DFT results

## Mo2SSe3 [P3m1], neutral Mo vacancy (next to 3 S and 3 Se), 24-atom cell, from the pure elements
SevenNet-0 (machine-learned potential) results
remark: doubtful: it includes the strain energy of another functional's geometry
formation energy: 4.17 eV

## Na3SbO3 [I-43m], neutral Sb vacancy, 28-atom cell, from the pure elements
DFT-PBEsol results
formation energy: 8.00 eV

## wurtzite tin monocarbide [P6$_3$mc, #186], neutral tin interstitial, 36-atom cell, C-rich
DFT-r2SCAN results
remark: doubtful: it includes the strain energy of another functional's geometry
formation energy: 7.61 eV

## TiVO4 [Cmmm], (010) surface, 6.6 Å film
DFT-PBEsol results
work function Φ: 5.23 eV

## orthorhombic platinum monosilicide (0 0 1) surface, 11.8 Å film
DFT-PBEsol results
density of states within about 0.2 eV of the Fermi energy: 0.276 states/eV per atom

## ordered MgGe$_{0.5}$Si$_{0.5}$N$_2$ [P2$_1$, #4], sulfur-on-nitrogen substitution (site 4 of 4), 1 in 16
DFT-PBEsol results
total spin magnetic moment of the cell: 0.925 Bohr magnetons
highest spin magnetic moment among all atomic sites: 0.194 Bohr magnetons

## barium dichloride (BaCl$_2$) [P-62m, #189], (10-10)-oriented surface, 20.8 Å film
DFT-PBE results
remark: doubtful: it includes the strain energy of another functional's geometry
surface energy: 0.22 J m-2

## Ti$_2$ZrC$_3$ (10-10) surface [P-3m1, #164], 11.0 Å film
DFT-PBE results
work function Φ: 3.94 eV

## Co3Fe [Pm-3m], neutral Fe vacancy, 32-atom cell, Fe-rich
DFT-PBEsol results
formation energy: 2.14 eV

## VSi$_3$C$_4$ [P3m1, #156], boron-on-carbon substitution (site 4 of 4), 1 in 16
DFT-PBE results
density of states within about 0.4 eV of the Fermi energy: 0.277 states/eV per atom
spin polarization near the Fermi level: 17.68 %
total spin magnetic moment of the cell: 2.324 Bohr magnetons
highest spin magnetic moment among all atomic sites: 0.461 Bohr magnetons

## Li3FeN2 [C2/c], neutral Fe vacancy, 24-atom cell, from the pure elements
DFT-PBEsol results
remark: doubtful
formation energy: 1.58 eV

## palladium (Pd), (0 0 1)-oriented surface, 11.7 Å film
DFT-PBEsol results
work function Φ: 5.27 eV
experiment: Pd (fcc, Fm-3m): work function = 5.12 eV

## orthorhombic barium dihydride (1 0 0) surface, 6.6 Å film
HSE06@PBE results
calculated direct band gap: 3.802 eV

## CrMoW$_2$N$_4$ [Cm, #8]
DFT-PBE results
density of states within about 0.2 eV of the Fermi energy: 0.564 states/eV per atom
spin polarization near the Fermi level: 21.15 %
highest spin magnetic moment among all atomic sites: 1.592 Bohr magnetons

## Pd$_2$YSb$_2$ (1 0 0) surface [P4/nmm, #129], 4.5 Å film
DFT-PBE results
work function Φ: 3.98 eV

## rutile (titanium(IV) oxide), (1 1 0)-oriented surface, 16.2 Å film
DFT-r2SCAN results
electron affinity χ: 5.58 eV
experiment: TiO2 (rutile, P42/mnm): electron affinity = 4 eV (single crystal, vacuum-reduced n-type, derived using Au work function 4.9 eV, Au Schottky barrier height)

## Ge$_2$SiC (11-20) surface [P3m1, #156], 5.4 Å film
DFT-PBE results
surface energy: 0.83 J m-2

## Si$_2$CGe (11-20) surface [R3m, #160], 10.0 Å film
revPBE+D3(BJ) results
remark: doubtful: it includes the strain energy of another functional's geometry
surface energy: 0.82 J m-2

## ordered Sn$_{0.25}$Si$_{0.75}$ (1 0 0) surface [Pmn2$_1$, #31], 10.1 Å film, hydrogen-capped
WC results
electron affinity χ: 3.65 eV

## CdHgS2 [R3m], (11-20) surface, 6.2 Å film
HSE06@PBE results
electron affinity χ: 4.15 eV

## Al$_4$NAs$_2$Sb [Pmm2, #25], silicon-on-arsenic substitution (site 1 of 2), 1 in 8
DFT-r2SCAN results
a-axis lattice constant: 3.893 angstrom
b-axis length: 3.807 angstrom
cell parameter along the c axis: 10.89 angstrom
mean distance between the dopant and its 4 nearest neighbours: 2.377 angstrom
per-atom volume change ΔV/V$_0$: 0.003 %

## ordered CdS$_{0.5}$Se$_{0.375}$Te$_{0.125}$ [Pm, #6], neutral selenium vacancy (site 1 of 3), 32-atom cell, from the pure elements
DFT-PBE results
formation energy: 2.80 eV

## Fe2AlB2 [Cmmm], (100) surface, 8.7 Å film
DFT-r2SCAN results
density of states within about 0.2 eV of the Fermi energy: 0.486 states/eV per atom
spin polarization near the Fermi level: -10.70 %
highest spin magnetic moment among all atomic sites: 1.931 Bohr magnetons

## PbSn$_3$Se$_2$Te$_2$ [I4/mmm, #139]
DFT (LDA) results
E$_{form}$: -0.34 eV/atom

## wurtzite aluminium arsenide (10-10) surface, 6.9 Å film
RPBE results
calculated band gap: 1.61 eV
experiment: bulk AlAs (cubic, F-43m): band gap = 2.16 eV (indirect)

## Mn$_3$Cd$_2$Te$_5$ [Cm, #8], indium-on-manganese substitution (site 3 of 3), 1 in 9
DFT-PBEsol results
remark: not the ground state
a-axis lattice constant: 7.828 angstrom
b-axis length: 4.518 angstrom
cell parameter along the c axis: 18.38 angstrom
mean distance between the dopant and its 4 nearest neighbours: 2.887 angstrom
per-atom volume change ΔV/V$_0$: 0.793 %

## ordered Zr$_{0.5}$Ti$_{0.5}$PdSi$_2$ [Pm, #6], bismuth-on-silicon substitution (site 1 of 4), 1 in 16
DFT-PBE results
density of states within about 0.4 eV of the Fermi energy: 0.393 states/eV per atom

## ordered Mg$_{0.5}$Cd$_{0.5}$S (11-20) surface [P3m1, #156], 8.2 Å film
DFT-PBEsol results
surface energy: 0.48 J m-2

## ZnMnS$_2$ [P4/mmm, #123]
DFT (LDA) results
E$_{form}$: -0.50 eV/atom

## WTa$_2$CN$_2$ [Pm, #6]
DFT-PBE results
volume: 10.7 Å3/atom

## elpasolite (dipotassium sodium aluminum hexafluoride), neutral aluminum vacancy, 40-atom cell
PBE+D3 results
total spin magnetic moment of the cell: 3 Bohr magnetons
highest spin magnetic moment among all atomic sites: 0.371 Bohr magnetons

## ordered Al$_{0.5}$In$_{0.5}$N [R3m, #160]
DFT-PBE results
orientationally averaged effective hole mass (harmonic average): 0.357 mₑ